{"formula": "Ge2Hf2SiTiZr3", "sg": "Amm2", "xc": "DFT-PBEsol", "B0 [GPa]": 139}
{"formula": "BaSnTeO6", "sg": "P-6c2", "xc": "vdW-DF2", "B0 [GPa]": 78}
{"formula": "AgRhTe2", "sg": "R-3m", "xc": "DFT (r2SCAN)", "B0 [GPa]": 66}
{"formula": "B2Rh3Sc", "sg": "P6/mmm", "xc": "PET-OMAD-S (machine-learned potential)", "B0 [GPa]": 224}